Calculated properties

intermetallic NpRhGa$_{5}$ in P4/mmm was studied in DFT-r2SCAN, where its mean atomic volume equals 18.1 Å3/atom.